Calculated properties

Calculations on the recoil ejection of SiCl from the surface of chlorine-terminated silicon (100) in the 2×1 reconstruction (one Cl at each end of every dimer) (θ = 25° from the outward normal, φ random over open azimuths, SiCl kicked as a whole, 3 Si-Si surface bonds, Si 1.94 Å beneath the highest atom, 1.18 nm² cell, T = 0 K) with r²SCAN yield a mean Si-Si bond length between it and the surface before the kick of 2.38 Å, an intragroup Si-Cl bond length before the kick of 2.06 Å and a total Bader charge of the group before recoil of -0.06 e.